Simulation summary

With DFT-PBEsol, we obtain for tetragonal VRuPd<sub>2</sub> in P4/mmm an E<sub>f</sub> of -0.1 eV/atom. With r²SCAN-L, we obtain for cubic ZrWMn<sub>4</sub> in F-43m an E<sub>f</sub> of 0.0 eV/atom. Calculations on monoclinic C<sub>6</sub>H<sub>9</sub>BrN<sub>2</sub>Se<sub>2</sub> in C2/c with MACE-MPA-0+D3(BJ) (machine-learned potential) yield a G<sub>H</sub> of 3.25 GPa, a polycrystalline Young's modulus (Hill) of 8.18 GPa and a ν (Hill average) of 0.257. With PET-OMat-S (machine-learned potential), we obtain for Ni3Al3Si in R-3m (remark: without LO-TO splitting) a highest-frequency Γ mode without LO–TO splitting of 415 cm⁻¹. With r²SCAN+rVV10, we obtain for SnGeTe3 in P-31m an atomic volume of 32 Å³/atom. Calculations on Ni2MnFe in P4/mmm with DFT-HSE06 (remark: doubtful: it includes the strain energy of another functional's geometry) yield an energy relative to the Pmmm ordering of 58.71 meV per atom. With DFT-HSE06, we obtain for a sheet of Nb2MoS6 (remark: doubtful: this k-mesh is coarse for a metal) a work function of 6.3 eV. Calculations on trigonal VMo<sub>2</sub> in P-3m1 with MS0 yield an atomic volume of 15 Å³/atom.